First-principles data

According to r2SCAN+rVV10, NaBaScH6 [P-6] has a density ρ of 3.14 g cm⁻³ and a cohesion energy of 2.90 eV/atom.